Compound & Symmetry & Case & Theory & Result \\
\hline
ThIrBeSi$_2$ & #107 & - & rev-vdW-DF2 & ρ 9.69 g/cm³; N(E$_F$) 0.31 per eV per atom \\
AgMgF5 & P21/m & - & r2SCAN with independent particles and HSE06's gap & IPA optical dielectric constant 2.73; Abbe number V$_d$ 13.4; difference in optical absorption threshold between polarizations 0.16 eV; linear absorption coefficient at a wavelength of 589 nm 0.00 per μm \\
KCaRhH$_6$ & #216 & - & at 0 K, r2SCAN & largest clamped electro-optic coefficient 7.77 pm/V; maximum clamped electro-optic figure of merit n³r 52.5 pm/V; maximum clamped EO figure of merit n³r/ε$_r$ (ε$_r$ in the field direction) 5.30 pm/V \\
cation-ordered rocksalt Li$_3$NbO$_4$ & - & - & r2SCAN+rVV10 & frequency of the highest optical mode at q = 0 neglecting LO–TO splitting 831 cm-1; Raman scattering efficiency of the strongest peak in the 120–400 cm⁻¹ range 65.8 10⁻⁹ per cm and steradian; total Raman dS/dΩ (non-LO modes, 120–400 cm⁻¹) 253.7 10⁻⁹ per cm and steradian; area of the dominant Raman band in the 120–400 cm⁻¹ window normalised to the whole-spectrum area 10 % \\
Cs$_2$NaSbF$_6$ & #225 & - & r2SCAN, of the electrons alone, at long wavelengths & index of refraction (n) 1.573; n$_{max}$ − n$_{min}$ 0.000 \\
ZnBN & #164 & - & r2SCAN+rVV10, from the optical spectrum & ħω_p (Drude) 4.56 eV \\
KMgAlF$_6$ & #74 & - & DFT (r2SCAN) & high-frequency dielectric constant 1.85 \\
Cs$_2$HgO$_2$ & #139 & carriers: electrons & a model fitted to full electron-phonon transport (PBEsol, on bands fitted to HSE06's, with spin-orbit coupling) & n-type PF_max (averaged over directions, model fitted to full electron-phonon matrix elements) 4.4 μW/(cm K²) \\